Calculated properties

We ran r²SCAN on Ag6Ti2HfMg3 (Cmmm) (under uniaxial strain of +1% in the [100] direction) and found that its lattice constant a is 4.391 Å, its lattice constant b is 13.02 Å, its lattice constant c is 7.571 Å, its density is 7.631 g/cm³, its mean distance to the nearest neighbour is 2.858 Å and its shortest distance from Mg to its first shell of neighbours is 2.851 Å.